Simulation summary

compound; case; method; remark; result
nitrided SiO2 on Si(001); "Si dangling bond (backed by three Si) with added Cl (charge 0; 0.4 Å into the Si from the interface; nearest its centre are Cl at 1.0 Å, Si at 1.0 Å and Si at 2.8 Å) in a stack"; PBEsol on HSE06 geometries; "atoms' shifts narrowly missed their lab check; one small model of the interface"; "defect-induced chemical shift of the oxygen 1s binding energy (initial state, one atom, higher-valued of 2 environments at 3.5 Å from the defect centre) -0.06 eV; initial-state N 1s BE with the defect minus that without it, for one atom 3.5 Å from the defect center 0.02 eV; initial-state Si 2p BE with the defect minus that without it, for one atom 3.7 Å from the defect center -0.01 eV; initial-state Si 2p BE with the defect minus that without it, for one atom 3.9 Å from the defect center -0.04 eV; initial-state O 1s BE with the defect minus that without it, for one atom 4.0 Å from the defect center -0.05 eV; initial-state O 1s BE with the defect minus that without it, for one atom 4.1 Å from the defect center -0.02 eV"
Hf0.5Zr0.5O2/SiO2 on Si(001); "O vacancy (charge 0; 2.8 Å into the amorphous Hf0.5Zr0.5O2 from the SiO2/Hf0.5Zr0.5O2 interface nearest the channel's lower face; nearest its centre are Hf at 2.1 Å, Zr at 2.1 Å and Zr at 2.3 Å) in a stack"; PBEsol on HSE06 geometries; "atoms' shifts narrowly missed their lab check; one small model of the interface"; "defect-induced O 1s core-level binding energy shift (initial-state approximation, single atom at 2.6 Å from the defect centre, lower-valued of 2 groups there) 0.05 eV; defect-induced chemical shift of the oxygen 1s binding energy (initial state, one atom, higher-valued of 2 environments at 2.6 Å from the defect centre) 0.12 eV; initial-state O 1s BE with the defect minus that without it, for one atom 2.7 Å from the defect center 0.09 eV; initial-state O 1s BE with the defect minus that without it, for one atom 2.9 Å from the defect center 0.03 eV; defect-induced O 1s BE shift without final-state effects (mean of 2 atoms 3.0 Å from the defect center) -0.01 eV; initial-state O 1s BE with the defect minus that without it, for one atom 3.4 Å from the defect center -0.01 eV"